First-principles data

At the TASK level, BaNiZnBr6 (P312) shows a largest on-site spin moment of 1.585 μ_B. According to HSE06+BSE, NaAlSiO4 (I-4, No. 82) has an electron–hole binding energy of the lowest direct excitonic state of 1.161 eV and a RI at 589 nm (incl. excitons) of 1.614. Experiment gives NaAlSiO4 (nepheline, P63) a refractive index of 1.542 (at 589 nm). According to LAK, Sc3Ga2Al2N7 (R-3m) (remark: doubtful: it includes the strain energy of another functional's geometry) has an E_f of -1.26 eV/atom. At the MS2 level, Cu2CdI4 (I-42m, No. 121) shows a directional harmonic mean hole mass ⟨1/m_h*⟩⁻¹ of 0.736 m_0.